Calculated properties

| Compound | Symmetry | Theory | Result |
|---|---|---|---|
| cubic YRhPtZn | F-43m | DFT-r2SCAN | plasma frequency 4.72 eV; rms Fermi velocity 4.86 ×10⁵ m/s; resistivity times mean free path 13.1 ×10⁻¹⁶ Ω m² |
| Bi3O2(AsO4)2 | P-1 | DFT-r2SCAN | magnetic moment 0.00 μB per atom |
| cubic Na4Al3Ge3O12I | P-43n | DFT-r2SCAN | gap slope with pressure 76.4 meV/GPa; calculated gap slope with log volume -4.43 eV; calculated least direct gap slope with log volume -4.43 eV; hydrostatic bulk modulus 57.9 GPa |
| tetragonal Sc2MgTiN | P4/mmm | DFT-r2SCAN | plasma frequency 3.01 eV; rms Fermi velocity 3.21 ×10⁵ m/s; resistivity times mean free path 17.8 ×10⁻¹⁶ Ω m²; lowest plasma frequency 2.92 eV; highest plasma frequency 3.19 eV; resistivity times mean free path along best axis 15.8 ×10⁻¹⁶ Ω m² |
| monoclinic ordered TlHg0.5Zn0.5Cl3 | C2/m | r2SCAN+rVV10 | electrons per atom (filled shells, Tl 6s) 2.0; band centre from the valence band top (filled shells, Tl 6s) -2.75 eV; electrons per atom (filled shells, Tl 6p) 0.7; electrons per atom (filled shells, Hg 5d) 9.9; band centre from the valence band top (filled shells, Hg 5d) -5.63 eV; electrons per atom (filled shells, Zn 3d) 10 |
| cubic Y3Ni6Ge2 | Im-3m | DFT-r2SCAN | field gradient Vzz (Ge) -2.13 ×10²¹ V/m²; field gradient's asymmetry (Ge) 0.00; quadrupole coupling size (Ge) 10.1 MHz; highest NQR line (Ge) 1.68 MHz |
| orthorhombic NbNi2Zn2 | Cmmm | DFT-r2SCAN | plasma frequency 5.33 eV; rms Fermi velocity 5.17 ×10⁵ m/s; resistivity times mean free path 9.69 ×10⁻¹⁶ Ω m²; lowest plasma frequency 4.83 eV; highest plasma frequency 5.72 eV; resistivity times mean free path along best axis 8.06 ×10⁻¹⁶ Ω m² |
| Sr2Ag3ZnGe4 | P-4m2 | DFT-r2SCAN | volume 21.4 Å³ per atom |
| Ba3Zn2Ge4 | C2/m | DFT-r2SCAN | states at the Fermi level 0.22 per eV per atom |
| Zr6NbAu5 | Cmmm | DFT-r2SCAN | resistivity times mean free path along worst axis 15.7 ×10⁻¹⁶ Ω m² |
| orthorhombic Sr2Zn2Si3 | Cmcm | DFT-r2SCAN | field gradient Vzz (Zn) 2.80 ×10²¹ V/m²; field gradient's asymmetry (Zn) 0.80; quadrupole coupling size (Zn) 8.27 MHz; highest NQR line (Zn) 2.26 MHz |
| CuGaTeS | Cc | GW (G0W0 from r2SCAN) | quasiparticle weight at valence top 0.72; quasiparticle weight at conduction bottom 0.78 |